DFT results

| Formula | Space group | System | Theory | Result |
|---|---|---|---|---|
| Cd2 Hg1 Mg3 S6 | Cm | Au_{Cd} (site 2 of 2), 1/6 substitution | r2SCAN+D4 | total spin moment per cell 1 μ_B; largest local spin magnetic moment μ_spin 0.258 μ_B |
| ordered In0.25Al0.75P0.75As0.25 | Cm | (010)-oriented surface, slab thickness = 4.0 Å | HSE06 | computed smallest valence-to-conduction band gap at the same k-point 2.958 eV |